Simulation summary

compound & system & functional & remark & log10 of the equilibrium fractional coverage by the intact molecule, ignoring reactions (250 °C) \\
\hline
methylated amorphous SiO2 with 2.8 Si-CH3/nm² and 1.4 OH/nm² (model of SiOCH) & tetrakis(dimethylamido)molybdenum adsorbed, 1.45 nm² cell, gas at 10 Pa & transition-state theory on r²SCAN+rVV10 & not checked against measurements; one patch of a glass that a learned potential made; the slab may have a lower form & -6.3 \\